* tetragonal Eu$_{2}$Rh$_{2}$Al$_{8}$SiGe$_{3}$ (space group #107): r2SCAN (remark: doubtful: it includes the strain energy of another functional's geometry) alloy formation enthalpy from the P4/mmm parent compounds EuRhAl$_{4}$Si$_{2}$ and EuRhAl$_{4}$Ge$_{2}$ 0.798 meV atom⁻¹